Simulation summary

With rev-vdW-DF2, we obtain for the band of the Ge-H stretch of GeH bonded to Si (one mode per cell) at the reacting site after the step GeH3* → GeH* + H2(g) (at two bonded surface atoms (Si-GeH3 and Si-H)) on (110)-oriented silicon with hydrogen surface termination outside the reaction site (supercell cross-section 1.3 nm²) (remark: the product may have lower forms) a harmonic frequency ω of 1855 cm⁻¹.
Calculations on a gain peak (mostly the O-H stretch of hydrogen-bonded OH bonded to Si; the higher in wavenumber of 2 such) in the infrared difference spectrum (after less before, reacting groups only, field normal to the surface, 20 cm-1 line width) of the step O-H* + Hf(MeCp)2Me(OMe) → O-Hf(MeCp)2(OMe)* + CH4 on low-cristobalite SiO₂(101) (single-silanol coverage: 4.9 nm⁻²) (supercell cross-section 1.6 nm²) with r²SCAN+rVV10 (remark: such values missed their lab check in r2SCAN+rVV10; the product may have lower forms) yield a harmonic frequency ω of 3520 cm⁻¹.
Calculations on the band of the Ge-Si stretch of Si bonded to three C and Ge (mixed with the motion of the slab's own bonds; one mode per cell) at the reacting site after the step Ge-H* + SiMe3(NMe2) → Ge-SiMe3* + HNMe2 on Ge(100)-(2×1), with one H on each dimer atom (1.3 nm² cell) with r²SCAN+rVV10 (remark: the product may have lower forms) yield a harmonic frequency ω of 344 cm⁻¹ and a harmonic vibrational frequency upon H-to-D isotopic substitution of 323 cm⁻¹.
With DFT-r2SCAN, we obtain for a vacancy of O next to interstitial H in HfO2 [Pca21] (charge +1, at a 3-fold site of O, C1 symmetry, local vibrational mode: the 3rd highest of 3) (remark: the H fills the vacancy; may lie within the host's longitudinal optical band) a harmonic frequency ω of 821 cm⁻¹.
With DFT-r2SCAN, we obtain for Sr on Hf's site next to interstitial H in HfZrO4 [Pc] (polar orthorhombic phase, Hf and Zr in alternate (001) planes, charge -3, C1 symmetry, local vibrational mode: the 2nd highest of 3) a harmonic frequency ω of 1247 cm⁻¹ and a wavenumber ν̃ in the harmonic approximation for ²H on the defect's H site of 906 cm⁻¹.
Calculations on the N–Si complex (N_O–Si_In) in c-indium oxide (charge +3, C1 symmetry, local vibrational mode: the highest of 6, mainly a stretch of O-N) with DFT-r2SCAN (remark: its lab check passed, but had no case like this) yield a harmonic frequency ω of 1073 cm⁻¹, a harmonic LVM frequency (defect nitrogen as ¹⁵N instead of ¹⁴N) of 1053 cm⁻¹ and a harmonic LVM frequency with one ¹⁶O located 1.37 Å from the defect N replaced by ¹⁸O of 1046 cm⁻¹.
With ωB97X-D3(BJ), we obtain for gaseous HOCO (name: hydroxyformyl radical) a vibrational wavenumber in the harmonic approximation (mode 1 out of 6, lowest first) of 586 cm⁻¹, a vibrational wavenumber in the harmonic approximation (mode 2 out of 6, lowest first) of 607 cm⁻¹, a vibrational wavenumber in the harmonic approximation (mode 3 out of 6, lowest first) of 1098 cm⁻¹, a vibrational wavenumber in the harmonic approximation (mode 4 out of 6, lowest first) of 1310 cm⁻¹, a vibrational wavenumber in the harmonic approximation (mode 5 out of 6, lowest first) of 1898 cm⁻¹ and a vibrational wavenumber in the harmonic approximation (mode 6 out of 6, lowest first) of 3671 cm⁻¹.
With r²SCAN+rVV10, we obtain for the band of the antisymmetric N-H stretch of weakly hydrogen-bonded NH2 bonded to Si (2 modes per cell) at the reacting site before the step N-H* + SiMe2(NMe2)2 → N-SiMe(NMe2)2* + CH4 on (0001) surface of β-Si₃N₄ bearing 6.0 NH₂ and 6.0 NH per square nanometer (supercell cross-section 1.5 nm²) (remark: such values missed their lab check in r2SCAN+rVV10) an intensity-weighted average harmonic wavenumber of 3601 cm⁻¹ and a harmonic vibrational frequency upon H-to-D isotopic substitution of 2654 cm⁻¹.